1. O-covered Ir(111) (0.25 ML, fcc sites, 2×2), surface Ir atom (bonded to 9 Ir, and to C of the adsorbate; 1.1 Å below the adsorbate-free surface's top heavy atom) beside intact adsorbed Pt(MeCp)Me3, surface coverage 0.98 nm⁻²: r²SCAN+rVV10 shortest Ir–Ir bond length 2.72 Å, longest Ir–Ir bond length 2.77 Å, Ir(surface)-C(adsorbate) bond distance 2.26 Å